First-principles data

- AlInN2 (Pmc21, no. 26): HSE calculated min. direct gap 2.515 eV [measured: Al0.5In0.5N (alloy, wurtzite, P63mc): optical gap = 2.56 eV (film, sputtered on sapphire, degenerate n-type 10^20-10^21 cm-3, Burstein-Moss shifted)]
- BiTa2K3O9 (P-3m1, no. 164): GGA-PBEsol calculated min. direct gap 1.791 eV
- Al4CdAs4S (R3m, no. 160), -1% biaxial strain in the (10-10) plane: HSE calculated min. direct gap 2.462 eV
- ZnHgMg2Te4 (Pmm2, no. 25): r²SCAN calculated min. direct gap 1.411 eV